Computed values

Task: estimate the HSE06 hybrid DFT result for a freestanding sheet of WSTe (two layers, parallel, S over W).
Answer: calculated min. direct gap 0.855 eV

Q: What does LDA (VWN) give for a freestanding sheet of ZrSSe (two layers, parallel, S over Zr)?
A: The calculated min. direct gap is 1.036 eV.

Q: What does HSE06 hybrid DFT give for a freestanding sheet of GeBi2Te4?
A: The calculated min. direct gap is 0.885 eV.

Q: What does PBEsol+D3 give for a freestanding sheet of Ga2SeS (two layers, parallel, S over Ga)?
A: The calculated min. direct gap is 1.835 eV.

Task: estimate the vdW-DF-cx result for a freestanding sheet of indium gallium telluride InGaTe2 (two layers, parallel, Te over Ga).
Answer: calculated min. direct gap 0.999 eV

Q: What does HSE06@PBE give for a freestanding sheet of tungsten selenide WSe2?
A: The calculated min. direct gap is 2.284 eV.

Task: estimate the HSEsol result for a freestanding sheet of tungsten sulfide WS2.
Answer: calculated min. direct gap 2.427 eV

Task: estimate the DFT-LDA result for a freestanding sheet of SnSSe (two layers, parallel, S over S).
Answer: calculated min. direct gap 1.093 eV

Q: What does rev-vdW-DF2 give for a sheet of GaSe (two layers, parallel, Se over Se)?
A: The calculated min. direct gap is 1.600 eV.

Q: What does PBEsol+D3 give for a freestanding sheet of BiSbSe2Te?
A: The calculated min. direct gap is 1.191 eV.

Task: estimate the HSE06 hybrid DFT result for a freestanding sheet of cadmium bromide CdBr2 (two layers, parallel, Br over a deeper Br).
Answer: calculated min. direct gap 4.263 eV

Q: What does optB86b-vdW give for a freestanding sheet of molybdenum sulfide MoS2?
A: The calculated min. direct gap is 1.790 eV.

Task: estimate the HSE06@PBE result for a freestanding sheet of InGaSSe (two layers, turned 180°, S over Se).
Answer: calculated min. direct gap 2.138 eV

Q: What does DFT-LDA give for a sheet of MoTe2 (two layers, turned 180°, Te over Te)?
A: The calculated min. direct gap is 1.160 eV.

Task: estimate the r²SCAN+rVV10 result for a freestanding sheet of tungsten telluride WTe2 (two layers, turned 180°, Te over a hollow).
Answer: calculated min. direct gap 1.154 eV

Q: What does HSE06 hybrid DFT give for a freestanding sheet of Sb2Se2Te (two layers, parallel, Se over Se)?
A: The calculated min. direct gap is 0.605 eV.

Q: What does HSE06 hybrid DFT give for a freestanding sheet of molybdenum selenide MoSe2 (two layers, turned 180°, Se over Mo)?
A: The calculated min. direct gap is 2.088 eV.

Task: estimate the DFT (PBE) result for a freestanding sheet of Al2SeS.
Answer: calculated min. direct gap 2.708 eV

Task: estimate the r2SCAN meta-GGA result for a freestanding sheet of MoSeTe (two layers, turned 180°, Te over Se).
Answer: calculated min. direct gap 0.833 eV

Task: estimate the rev-vdW-DF2 result for a freestanding sheet of indium selenide InSe.
Answer: calculated min. direct gap 1.526 eV

Q: What does r²SCAN+rVV10 give for a freestanding sheet of indium sulfide InS?
A: The calculated min. direct gap is 2.436 eV.